First-principles data

ωB97M-V//ωB97X-D3(BJ) gives the appearance of Cl⁺ from gaseous GeCl₃(NiPr₂) under electron impact (co-products: GeCl₂(NiPr₂) + 2 e⁻) (remark: not checked against measurements) an Eth (thermochemical, 0 K) of 16.79 eV.